Computed values

[r²SCAN] PdLaAs (I41md, no. 109): theoretical density = 7.79 g/cm³, atomisation energy per atom = 4.99 eV per atom, density of states at the Fermi level = 0.39 per eV per atom
[PBE] Zr2NH (P3m1, no. 156): theoretical density = 6.50 g/cm³, formation energy with respect to competing phases = -44 meV per atom, atomisation energy per atom = 6.15 eV per atom, density of states at the Fermi level = 0.21 per eV per atom